| Crystal | Space group | System | Functional | Remark | Result |
|---|---|---|---|---|---|
| theta-TaN | #187 | point defect N_i^{0}, supercell size: 36 atoms, chemical potential limit: N-rich | DFT-PBE | doubtful: it includes the strain energy of another functional's geometry | formation energy 5.02 eV |
| NiAl3 | #12 | (010) facet, 6.9-Å-thick slab | DFT (LDA) | - | density of states within about 0.2 eV of the Fermi level 0.464 states/eV per atom |
| FePTe3 | #12 | - | DFT (r2SCAN) | doubtful: it includes the strain energy of another functional's geometry | formation energy 0.09 eV per atom |
| MnCo3Pt2Ni2 | #12 | - | DFT-PBEsol | - | volume 12.0 Å³ per atom |
| SnPt3S2Se6 | #156 | point defect V_Se^{0} (site 5 of 6), 36-atom supercell, referenced to the pure elements | r²SCAN+D3(BJ) | - | formation energy 2.14 eV |
| ordered Sn0.5Ge0.25Si0.25 | #12 | (110) facet, 6.1 Å layer with hydrogen surface passivation | DFT-PBE | - | distance between the film's outermost nuclei other than H 4.650 Å; shortest distance between two atoms other than H 2.364 Å |
| PtSe2 | - | point defect Te_Se in a sheet, 1 out of 24 | GFN1-xTB (tight binding) | - | theoretical widest gap near the Fermi level 0.995 eV; theoretical gap between filled and empty levels 0.995 eV |
| KHS | P21/m | (110) surface, 9.5 Å film | hybrid DFT (HSE06) | - | ionization potential 5.36 eV |
| RuCuAl4 | #97 | (100) facet, 9.0-Å-thick slab | DFT-PBE | - | surface energy 1.60 J/m² |
| B2 MgLu | #221 | point defect V_Mg^{0}, 32-atom supercell | DFT (LDA) | - | density of states within about 0.4 eV of the Fermi level 0.976 states/eV per atom |
| WC-type MoP | - | (11-20) facet, 9.6-Å-thick slab | DFT-PBEsol | - | work function 4.58 eV |
| ZrSc2Ru3P3 | #38 | - | DFT-PBE | doubtful: the cell and its end members may not have kept one structure | energy of mixing from ScRuP and ZrRuP in the P-62m structure 5.754 meV/atom |